Simulation summary

Within r2SCAN+rVV10, a (210) slab of SnTe (tin telluride) in P2_13 is found to have a γ_surf of 0.38 J m-2.
intermetallic VNi12CuZn2 (201) in P4/mmm was studied in r²SCAN, where its γ_surf equals 2.32 J m-2.
Within r²SCAN, a (001) slab of V7FeB8 (vanadium iron boride) in Pmm2 is found to have a γ_surf of 3.24 J m-2.
A (001) slab of Zr5Al13Ge2 (zirconium aluminum germanide) in Immm was studied in r²SCAN, where its γ_surf equals 1.71 J m-2.
Ba23HgSb8(BO3)8 (001) in Cm was studied in r²SCAN (remark: may be polar), where its γ_surf equals 0.55 J m-2.
Within r²SCAN, intermetallic Cu24Al7Sn (001) in Imm2 is found to have a γ_surf of 1.37 J m-2.
A (101) slab of KBeVO4 (potassium beryllium vanadium oxide) in I-4 was studied in r²SCAN, where its γ_surf equals 0.53 J m-2.
KHg4Ga5Se6S6 (110) in P1 was studied in r²SCAN, where its γ_surf equals 0.38 J m-2.
Within r²SCAN, the (011) surface of YPt2Cu7Au3 in Imm2 is found to have a γ_surf of 1.32 J m-2.
Within r²SCAN, the (11-1) surface of ZrNi3Zn9 in C2/m (no spin) is found to have a γ_surf of 1.56 J m-2.
A (100) slab of Hf2FeIr5B2 (hafnium iron iridium boride) in P4/mbm was studied in r²SCAN, where its γ_surf equals 2.73 J m-2.
Within r²SCAN, the (100) surface of CsLuO2 in I-42d is found to have a γ_surf of 0.99 J m-2.
intermetallic La2Ni2Ga (100) in Immm (spin-paired calculation) was studied in r²SCAN, where its γ_surf equals 0.90 J m-2.
A (10-1) slab of TiV2O7 (titanium vanadium oxide) in C2/c was studied in r2SCAN+U+rVV10, where its γ_surf equals 0.71 J m-2.
Within r²SCAN, Th (331) in Fm-3m is found to have a γ_surf of 1.27 J m-2.
Within r²SCAN, MAX-phase Nb2GeC (10-11) is found to have a γ_surf of 2.15 J m-2.
Within r²SCAN, a (111) slab of Zn7MnV16O48 (zinc manganese vanadium oxide) in C2/m (remark: may be polar) is found to have a γ_surf of 0.64 J m-2.
Zr3O3N2 (010) in C2 was studied in r²SCAN, where its γ_surf equals 1.25 J m-2.
A (001) slab of Mg2MoO5 (magnesium molybdenum oxide) in C2/m was studied in r²SCAN, where its γ_surf equals 0.43 J m-2.
The (100) surface of K2Cd3Te4 in Pnma was studied in r2SCAN+rVV10, where its γ_surf equals 0.29 J m-2.
Li3Mg2Zn7In3Se2S13 (423) in P1 was studied in r²SCAN, where its γ_surf equals 0.57 J m-2.
Within r2SCAN+rVV10, PtRhSbTe3 (001) in P2_1 is found to have a γ_surf of 0.56 J m-2.
The (100) surface of CaRuGe3 in Pm-3n was studied in r²SCAN, where its γ_surf equals 1.05 J m-2.
Within r²SCAN, the (201) surface of Ho2Ge2O7 in P41212 (remark: perhaps lowered by a distortion) is found to have a γ_surf of 1.44 J m-2.